DFT results

* face-centered cubic cobalt, partner: MgO(001), face: (1 1 1): r2SCAN meta-GGA r²SCAN work of adhesion W_ad with MgO(001) 0.51 J/m^2, r2SCAN wetting ratio W_a/W_c on MgO(001) substrates 0.11, interface energy with MgO(001) (r2SCAN) 2.99 J/m^2